Simulation summary

compound  space group  case  theory  result  experiment
NbHfNO3  P21  -1.5% biaxial (001) strain at constant perpendicular cell length  DFT (PBEsol)  mean electron effective mass 1.16 m_e  -
Sn2V2Tm  Pbcm  -  DFT (PBE)  formation energy -0.10 eV/atom  -
GaH2F  P4/mmm  -  r2SCAN meta-GGA  formation energy -0.74 eV/atom  -
BFN  P4/mmm  -1.5% biaxial strain parallel to (001)  CHGNet 0.3.0 (machine-learned potential)  energy relative to the unstrained cell 5.223 meV/atom; mean in-plane stress, positive in tension -4.131 GPa  -
MgPbSeTe  R3m  -  DFT (PBEsol)  mean electron effective mass 0.22 m_e  -
GeSi2O6  C222  +1.6% biaxial strain in the (010) plane  HSE06@PBE  calculated band gap 6.26 eV  -
pyrite-type germanium oxide  -  -  PBE0@PBE  calculated band gap 3.44 eV  GeO2 (rutile, P42/mnm): band gap 4.68 eV
ordered In0.25Ga0.75Te0.25Se0.75  P3m1  -  r²SCAN+rVV10  bulk modulus 29 GPa  -